DFT results

Q: What does r2SCAN + T-matrix and Boltzmann transport give for interstitial W in zinc-blende GaAs (space group F-43m) (neutral, 1e20 defects/cm³) (remark: this method missed its lab check)?
A: The mean phonon-defect scattering rate (0.5 THz) is 0.14 ns⁻¹, the mean phonon-defect scattering rate (1 THz) is 3.5 ns⁻¹, the mean phonon-defect scattering rate (1.5 THz) is 52 ns⁻¹, the mean phonon-defect scattering rate (2 THz) is 160 ns⁻¹, the mean phonon-defect scattering rate (3 THz) is 120 ns⁻¹ and the mean phonon-defect scattering rate (4 THz) is 39 ns⁻¹.

Task: estimate the PBE0-D3(BJ)//ωB97X-D3(BJ) result for the gas-phase dissociative electron attachment e⁻ + TiMeF3 → TiMeF2⁻ + F (remark: not checked against measurements; a ground state's spin is unsure).
Answer: thermochemical threshold energy at 0 K 5.04 eV

Task: estimate the HSE06 (relaxed in HSE06) result for O_i in a-In-Ga-Zn-O (In:Ga:Zn = 2:1:3) (remark: a learned potential made the glass; not checked against measurements, and a related check on crystals missed).
Answer: standard deviation over sites of the transition level (0/-2) 0.29 eV, standard deviation over sites of the transition level (0/-1) 0.40 eV, standard deviation over sites of the transition level (-1/-2) 0.25 eV, standard deviation over sites of the transition level above valence band (0/-2) 0.25 eV, standard deviation over sites of the transition level above valence band (0/-1) 0.36 eV and standard deviation over sites of the transition level above valence band (-1/-2) 0.22 eV

Task: estimate the ωB97M-V/SMD//B3LYP-D4 result for the aqueous cleavage of the Si-H bond of Si(SiH3)(PH2)(OH)-H (a cluster model of silicon with phosphorus) by HF2⁻ (3 additional explicit water molecules, 1 M etchant, associative mechanism) (remark: this method missed its lab check).
Answer: electronic energy of the reactant complex relative to the separated reactants -36.8 kJ/mol, electronic energy of the first transition state relative to the separated reactants (Si-F forms) -12.2 kJ/mol, electronic energy of the intermediate relative to the separated reactants (adduct) -26.9 kJ/mol, electronic energy of the second transition state relative to the separated reactants (Si-H breaks and H transfer) 1.8 kJ/mol and electronic energy of the product complex relative to the separated reactants -126.6 kJ/mol

Q: What does r2SCAN+rVV10 give for a surface Al atom (bonded to 6 Ru and 2 Al, and to Mo of the adsorbate; 0.3 Å below the adsorbate-free surface's top heavy atom) beside intact adsorbed MoCl5 on bare RuAl(110) (coverage 1.00 per nm²) (remark: at best metastable, as a reacted form is lower)?
A: The shortest bond length Al-Ru is 2.40 Å, the longest bond length Al-Ru is 2.58 Å, the bond length Al-Al is 2.76 Å and the bond length Al-Mo (to the adsorbate) is 2.58 Å.

Q: What does rev-vdW-DF2 give for a supported Zn_3 cluster on bare α-Al2O3(0001) (best structure from the search, no reaction with the substrate) (remark: the same calculation in r2SCAN+rVV10 missed its lab check; may include a change of the surface itself; the flat form isn't level)?
A: The energy to detach one atom as an isolated adatom is 0.23 eV.

Q: What does RPBE + dilute-defect thermodynamics give for an Al vacancy defect (VAl) in CuAl (space group C2/m, monoclinic) (4i Wyckoff site of Al, closest atom Cu at a distance of 2.43 Å, unit cell with β = 125°) (remark: not checked against measurements)?
A: The effective formation energy at low temperature (stoichiometric crystal) is 1.21 eV.

Task: estimate the B2GP-PLYP-D3(BJ)//ωB97X-D3(BJ) result for Br⁻ production by DEA to gas-phase NBr3 with NBr2 as the neutral fragment (remark: not checked against measurements).
Answer: thermochemical threshold energy at 0 K -2.06 eV

Q: What does r2SCAN+rVV10 give for the etch step (*O)3Si(OH) + HCl(g) + H2O(g) → (*O)3SiCl + H2O(g) + H2O(g) (HCl replacing OH, with H2O as the proton's relay) on α-cristobalite SiO2(101) with 4.9 single Si-OH groups per nm² (surface area of 1.63 nm² per cell) (remark: the saddle covers only a later part of the step)?
A: The zero-point correction to the activation barrier (from the adsorbed state) is -0.02 eV and the zero-point correction to the transition-state energy (relative to the separated reactants) is 0.24 eV.

Q: What does r2SCAN+rVV10//rev-vdW-DF2 give for hydrogen transfer from adsorbed CH3CCH to the Si-terminated (10-11) surface of hexagonal MoSi2 to form adsorbed CH3CC (remark: not checked against measurements)?
A: The reaction energy (each species adsorbed separately) is 0.18 eV.

Q: What does a collision-limit estimate on PBE0-D3(BJ) give for the gas-phase reaction RhCl(cod) → RhCl + cod (cod: 1,5-cyclooctadiene) (remark: not checked against measurements; spin-orbit coupling is treated only roughly)?
A: The log10 of an upper bound on the high-pressure rate constant in s⁻¹ (200 °C) is -16.9, the log10 of an upper bound on the high-pressure rate constant in s⁻¹ (300 °C) is -10.6 and the log10 of an upper bound on the high-pressure rate constant in s⁻¹ (400 °C) is -6.1.

Task: estimate the r2SCAN+rVV10 result for tetragonal (P42/nmc) ZrO2 with C on 6.25% of the cation sites (stress-free, one quasi-random Zr30C2O64 cell) (remark: this method missed its lab check; the tetragonal cell is distorted, and is tetragonal only on average).
Answer: energy relative to the polar Pca21 phase 7.8 meV per formula unit